Computed values

Calculations on orthorhombic Y₃Pt₂Ge₃ (Cmcm, orthorhombic) with DFT (r2SCAN) yield a mean atomic volume of 20.4 Å^3/atom.

With DFT (r2SCAN), we obtain for cubic Sc₃AgO (Pm3̄m, cubic) a mean atomic volume of 16.9 Å^3/atom.

Calculations on AgCoCl3 (C2/c) with r2SCAN+U+rVV10 yield a mean atomic volume of 23.4 Å^3/atom.

Calculations on monoclinic MgNiIr₂ (C2/m, monoclinic) with DFT (r2SCAN) yield a mean atomic volume of 13.8 Å^3/atom.

With DFT (r2SCAN), we obtain for Hf2ZnIn (P4/mmm) a mean atomic volume of 19.6 Å^3/atom.

Calculations on tetragonal Au₅GeBi (P4/mmm, tetragonal) with DFT (r2SCAN) yield a mean atomic volume of 20.6 Å^3/atom.

With DFT (r2SCAN), we obtain for tetragonal La₄Ni (I4/m, tetragonal) a mean atomic volume of 31.9 Å^3/atom.

With DFT (r2SCAN), we obtain for hexagonal ScNi₆P₄ (P6̄m2, hexagonal) a mean atomic volume of 11.8 Å^3/atom.

With DFT (r2SCAN), we obtain for Ba3RuN3 (Cmcm) a mean atomic volume of 21.3 Å^3/atom.

With DFT (r2SCAN), we obtain for La6CoRh2 (P21/c) a mean atomic volume of 29.8 Å^3/atom.

Calculations on rhombohedral RbTlSr₂I₆ (R3, rhombohedral) with r2SCAN+rVV10 yield a mean atomic volume of 47.7 Å^3/atom.

With DFT (r2SCAN), we obtain for orthorhombic ZrTi₂N₃ (Immm, orthorhombic) a mean atomic volume of 10.4 Å^3/atom.

Calculations on tetragonal YNiAuSi₂ (I4̄m2, tetragonal) with DFT (r2SCAN) yield a mean atomic volume of 16.5 Å^3/atom.

Calculations on rhombohedral AuSbS₂ (R3̄m, rhombohedral) with r2SCAN+rVV10 yield a mean atomic volume of 26.2 Å^3/atom.

Calculations on monoclinic Ra₃RhO₆ (C2/m, monoclinic) with DFT (r2SCAN) yield a mean atomic volume of 17.8 Å^3/atom.

With r2SCAN+U, we obtain for Ba2GaMoO6 (I4/mmm) a mean atomic volume of 13.0 Å^3/atom.

With DFT (r2SCAN), we obtain for trigonal Ti₈Sn₂C₃N₃ (P3̄m1, trigonal) a mean atomic volume of 12.1 Å^3/atom.

Calculations on monoclinic KSc₅Po₈ (C2/m, monoclinic) with r2SCAN+rVV10 yield a mean atomic volume of 33.4 Å^3/atom.

With DFT (r2SCAN), we obtain for CaCo2B2 (I4/mmm) a mean atomic volume of 12.4 Å^3/atom.

With DFT (r2SCAN), we obtain for cubic YMgAgZn (F4̄3m, cubic) a mean atomic volume of 20.4 Å^3/atom.

With r2SCAN+rVV10, we obtain for tetragonal CaAg₂SnS₄ (I4̄2m, tetragonal) a mean atomic volume of 25.1 Å^3/atom.

Calculations on triclinic PtAuCl₄ (P1̄, triclinic) with r2SCAN+rVV10 yield a mean atomic volume of 23.7 Å^3/atom.

Calculations on monoclinic Rb₃AcNp₂S₆ (C2/m, monoclinic) with r2SCAN+rVV10 yield a mean atomic volume of 29.9 Å^3/atom.

With r2SCAN+U, we obtain for Bi2MgFeO6 (R3) a mean atomic volume of 12.6 Å^3/atom.